Au1 Ca1 Sr2 (space group Pnma, #62), (100) face, 11.9 Å thick layer by HSE06 → theoretical Eg 0.0 eV
Mg1 N2 Zr1 (space group I41/amd, #141), (110) face, 7.9 Å thick layer by HISS → theoretical Eg 2.2 eV
Pd2Ni3GeSi3 (space group Amm2), (010) surface, 21.5 Å film by vdW-DF3-opt2 → theoretical Eg 0.0 eV
Al1 Au2 Mg1 Zn1 (space group P3m1, #156), (11-20) face, 8.9 Å thick layer by HSE06 → theoretical Eg 0.0 eV
Cu2 Ge1 Pd6 (space group C2/m, #12) by HSE06 → theoretical Eg 0.0 eV
PdGa3Sn (space group P21/m), (010) surface, 7.8 Å film by r2SCAN+SOC → theoretical Eg 0.0 eV
As2 Ir1 La1, (11-20) thin film, with a thickness of about 10 Å, orientation given in the ordered crystal's own axes by HISS → theoretical Eg 0.0 eV
Br4 Nb1 O1 Tl1 (space group C2, #5) by HSEsol → theoretical Eg 1.7 eV
La3 Lu4 S12 Sc1 (space group Pm, #6) by HSE06 → theoretical Eg 3.1 eV
Nb1 Ni2 Pt6 (space group C2/m, #12), (100) face, 16.5 Å thick layer by HSE06 → theoretical Eg 0.0 eV
orthorhombic SiAs2, ultrathin sheet, thickness of 2 layers by HSE06+D3 → theoretical Eg 1.9 eV
Fe4 Sc1 Si2 (space group P42/mnm, #136), (001) face, 9.3 Å thick layer by HISS → theoretical Eg 0.0 eV
Ga2 Ir1 Sc1 (space group P21/m, #11), (001) face, 9.6 Å thick layer by HSE06 → theoretical Eg 0.0 eV
Bi1 In2 Ti5 (space group I4/mmm, #139), (100) face, 10.4 Å thick layer by HSE06 → theoretical Eg 0.0 eV
Al1 Pd3 (space group Pm-3m, #221) by WC → theoretical Eg 0.0 eV
In1 Ti3 (space group Pm-3m, #221), (111) face, 11.9 Å thick layer by vdW-DF3-opt2 → theoretical Eg 0.0 eV
Bi2 S3 Sb4 Te6 (space group Cm, #8) by HLE16 → theoretical Eg 0.8 eV
I5 K1 Na4 (space group Immm, #71) by HSE06 → theoretical Eg 4.6 eV
Co4 Ni3 Pd1 (space group C2/m, #12), (010) face, 5.0 Å thick layer by r2SCAN → theoretical Eg 0.0 eV
GaAl4Sb5 (space group I-4m2) by HSE03 → theoretical Eg 1.4 eV [experimental value: Al0.8Ga0.2Sb (alloy, F-43m): band gap = 1.49 eV (300 K, cast ingot, p-type 8.6e17 to 2.8e18 cm-3, optical)]
Po1 Ra1 (space group Fm-3m, #225) by r2SCAN → theoretical Eg 2.1 eV
Br2 Cs2 F2 I2 Ru1 (space group Fmmm, #69) by HSE06 → theoretical Eg 2.2 eV
Cd2 S1 Se2 Zn1 (space group Cmc21, #36) by HISS → theoretical Eg 2.4 eV
Ni3 Rh1, (100) thin film, thickness ≈ 8 Å, indexed as {0001} in the underlying hexagonal cell, Fe substituted for the outermost Ni by HSE06 → theoretical Eg 0.0 eV
Ag1 Ga1 O1 S1 (space group I212121, #24) by HSE06 → theoretical Eg 1.4 eV
Mg2 Mo1 Se8 W1 (space group P2, #3) by HSE06 → theoretical Eg 0.0 eV
Ir8 Pt1 (space group C2/m, #12) by PBEsol → theoretical Eg 0.0 eV
Au3 Ga1 Sn1 (space group P21/m, #11) by GAM → theoretical Eg 0.0 eV
Ni2 Pt1 Ru1 (space group P4/mmm, #123), (110) face, 7.4 Å thick layer by r2SCAN → theoretical Eg 0.0 eV
La1 Si4 Sr1 (space group I-4m2, #119), (100) face, 8.7 Å thick layer by MS-PBEl → theoretical Eg 0.0 eV
Ir1 Rh8 Ru1 V2 (space group C2/m, #12) by vdW-DF-cx → theoretical Eg 0.0 eV
Ba2 Ge1 O4 (space group P21/m, #11) by LAK → theoretical Eg 4.6 eV